Simulation summary

Rb3GdSc2O6 (C2/m) / r²SCAN / density: 5.31 g/cm³ / energy above competing phases: 19 meV/atom / cohesive energy: 5.51 eV/atom
La2O (P4/mmm), (110) facet / r²SCAN / work function: 2.43 eV
Zr3CN2 (P63/mmc) / r²SCAN / energy of formation: -1.65 eV/atom
BaSrPt (R-3m) / vdW-DF-cx / barrier to sliding: 1.11 meV/Å² / barrier to sliding, at the harder gap if there are two: 2.92 meV/Å²
MnCo3B2 (Fmm2), (110) facet / r²SCAN / surface energy: 2.62 J/m2
Ge2Sb4Te3 (P-3m1) / r2SCAN+D4 / net moment: 0.00 μB/atom
tetragonal LiInO2 / PBEsol / net moment: 0.00 μB/atom
Pt2BrCl3 (Cmc21) / HSE06 / calculated band gap: 2.97 eV
Cs2CdZnSc2Se3S3 (Amm2) / r²SCAN / energy of formation: -1.56 eV/atom
La4FeIr5 (C2/m) / r²SCAN / mean surface energy of the equilibrium shape: 1.28 J/m² / share of the equilibrium shape on its main form of face: 15 % / flatness of the equilibrium shape: 1.18 / elongation of the equilibrium shape: 1 / sphericity of the equilibrium shape: 0.96 / formation energy of a 5 nm particle: -0.456 eV per atom
AlAsO4 (P-1) / r²SCAN / density: 4.09 g/cm³ / energy above competing phases: 21 meV/atom / cohesive energy: 5.12 eV/atom; vs measured: AlAsO4 (trigonal, P3121): density 3.25 g/cm³ (298 K)
monoclinic CoGe (C2/m), (31-1) facet, NM calculation / RPBE / work function: 4.43 eV
Ag2ZnSnTe4 (I-42m) / r2SCAN+rVV10 / net moment: 0.00 μB/atom
MoTc7As15Te (Pm) / optB88-vdW / calculated band gap: 0.00 eV
VFe5CoPd (P4/mmm), (001) facet, slab: large / learned potential, on a structure that it relaxed and DFT didn't / adsorption energy of H by a learned potential, on a structure that it relaxed and DFT didn't: -0.48 eV / adsorption energy of N by a learned potential, on a structure that it relaxed and DFT didn't: -1.74 eV / adsorption energy of H less that of N by a learned potential, on a structure that it relaxed and DFT didn't: 1.26 eV
LaPdGe (P63/mmc), face: (0 0 1), element: Pd / r²SCAN / surface energy of the lowest termination of (001): 0.89 J/m² / work function of the lowest termination of (001): 3.09 eV / share of Pd in (001) as seen from above: 23 %
BeGaAsTe (R3m) / r2SCAN+rVV10 / energy of formation: -0.44 eV/atom
zinkosite (ZnSO4) / r²SCAN / shear modulus: 39 GPa / Young's modulus: 101 GPa
AgIn8GaAl6O24 (P-6m2) / r2SCANh / calculated band gap with spin-orbit coupling: 1.65 eV / density: 6.15 g/cm³ / energy above competing phases: 60 meV/atom
La2AlRhO6 (P21/m), (12-1) facet / r²SCAN / surface energy: 1.46 J/m2
GdO (R-3m), (10-14) facet / r2SCAN+rVV10 / surface energy: 0.94 J/m2
CsAl2Hf2F15 (C2) / r²SCAN / density: 4.58 g/cm³ / energy above competing phases: 49 meV/atom / cohesive energy: 5.56 eV/atom
Rb3W2Si2N8 (P-4m2), interstitial He / r²SCAN / binding energy of one added He atom: -0.02 eV / volume that one added He atom takes up: 0.1 Å³ / change of the cell's net moment with one He atom added: 0.00 μB
ZrTa3N6 (P1) / r²SCAN / energy of formation: -1.32 eV/atom